## LaLuAl2O6 (R3), -0.5% biaxial strain in the (0001) plane
PBE results
cell parameter a: 5.306 Å
cell length c: 13.17 Å
calculated density: 7.198 g/cm³
average distance from each atom to its closest neighbor: 1.982 Å
shortest Al–neighbor distance in the first coordination shell: 1.894 Å
d_max from Al to its first coordination shell: 1.951 Å

## pyrochlore La2Ti2O7 (Fd-3m), +0.5% axial strain in the [110] direction
HSE06 results
calculated Eg (direct): 4.299 eV
experiment: unstrained La2Ti2O7 (monoclinic perovskite, P21): band gap 3.8 eV

## trigonal TiMoS2Se2 (P3m1), -1.5% uniaxial deformation along [1-100], cell otherwise fixed
vdW-DF-cx results
calculated band gap: 0.0 eV

## hexagonal Zn2Sc2O5 (P6_3/mmc), -2.25% equibiaxial strain in (11-20), other strain components zero
PBE results
mean in-plane stress (negative in compression): -7.732 GPa